First-principles data

Q: What does hybrid DFT (HSE06) give for a defect pair of a Cd dopant on a Ga site and a Cd dopant on a Ga site in wurtzite GaN (space group P6₃mc) (charge +1, spin 3/2, about C1 symmetry, nucleus: Ga with 4 N at 1.94 Å, 3.86 Å from the atom with the most spin) (remark: the isotropic part lacks core polarization)?
A: The isotropic ⁶⁹Ga hyperfine coupling a is -32.9 MHz and the axial ⁶⁹Ga hyperfine coupling b (A∥ = a + 2b) is 0.66 MHz.